First-principles data

r2SCAN+U predicts that MnO<sub>4</sub>Y (I4<sub>1</sub>/amd) has a per-atom electron population of the occupied Y(4d) states of 1.1, a mean energy of the filled yttrium 4d states measured from the valence band edge of -3.61 eV, a per-atom electron population of the occupied Mn(3d) states of 4.8, a mean energy of the filled manganese 3d states measured from the valence band edge of -4.42 eV, a per-atom electron population of the occupied O(2p) states of 4.8 and a mean energy of the filled oxygen 2p states measured from the valence band edge of -3.05 eV.
DFT-r2SCAN gives L12 TbTl<sub>3</sub> (remark: 4f levels left out) a calculated E<sub>gap</sub> of 0.0 eV.
DFT-r2SCAN predicts that AuNa<sub>4</sub>Tl (Fmmm) has a reflectance dip wavelength of 700 nm and a R at the reflectance dip of 64 %.
DFT-r2SCAN predicts that YPt2ZnAl (I-4m2) has a volume of 18 Å^3/atom.
DFT-r2SCAN gives AlCo<sub>5</sub>Sc<sub>6</sub> (Immm) a plasma frequency ω<sub>p</sub> of 3.35 eV, a Fermi velocity v<sub>F</sub> (rms) of 3.57 ×10⁵ m/s, a ρλ of 18.7 ×10⁻¹⁶ Ω m², an ω<sub>p</sub>,min of 2.56 eV, a largest principal plasma frequency of 3.74 eV and a ρ × λ (best axis) of 14.7 ×10⁻¹⁶ Ω m².
DFT-r2SCAN gives B<sub>3</sub>LaMgO<sub>7</sub> (Cmme) a bulk elastic modulus of 198 GPa.
r2SCAN+rVV10 gives Cl<sub>10</sub>CoPm<sub>6</sub> (P-1) a ΔH<sub>f</sub> of -2.2 eV atom⁻¹.
r2SCAN+rVV10 shifted to the HSE06 gap gives IrS<sub>4</sub>Sb (C2/m) a calculated E<sub>onset</sub> − E<sub>g</sub> of 0.40 eV, a lowest photon energy with direct absorption coefficient α<sub>dir</sub> ≥ 10 μm⁻¹ of 2.43 eV, an absorption coefficient at 589 nm from direct transitions of 0.038 per μm and a limiting efficiency of a 0.5-micrometre-thick solar cell based on the direct absorption spectrum of 14.9 %.
r2SCAN+rVV10 gives C<sub>7</sub>H<sub>13</sub>CoN<sub>12</sub> (P-1) a convex hull distance ΔE<sub>hull</sub> of 262 meV per atom, an E<sub>coh</sub> per atom of 4.41 eV atom⁻¹ and a density of 1.77 g cm⁻³.
DFT-r2SCAN gives BaSr2Ga (Cmcm) a ⟨V<sub>Bader</sub>⟩(Ba) of 42.1 Å3, a ⟨V<sub>Bader</sub>⟩(Sr) of 33.1 Å3 and a ⟨V<sub>Bader</sub>⟩(Ga) of 65.4 Å3.
DFT-r2SCAN predicts that Au<sub>4</sub>GeMg<sub>2</sub>Zn (R-3m) has a Zn quadrupolar coupling constant C<sub>Q</sub> (absolute value) of 0.354 MHz, a highest-frequency Zn NQR line of 0.106 MHz, a principal EFG component V<sub>zz</sub> at the Ge site of 0.95 ×10²¹ V/m², a Ge-site field-gradient asymmetry parameter of 0.00, a Ge quadrupolar coupling constant C<sub>Q</sub> (absolute value) of 4.49 MHz and a highest-frequency Ge NQR line of 0.748 MHz.
DFT-r2SCAN gives Cu<sub>2</sub>GaLaSi (P4/nmm) a hyperbolic window width of 0.00 eV and an interband ε<sub>2</sub> averaged over 800–2500 nm of 25.